Calculations on vanadium incorporated on the Hf sublattice in a sheet of HfSTe (under +2% of biaxial strain in its plane, 8.33% V) with DFT-PBE (remark: doubtful: the moment doesn't fit the electron count, so bands are partly filled on this k-mesh) yield a net spin moment of the cell of 2 μB and a largest spin moment on one atom of 1.855 μB.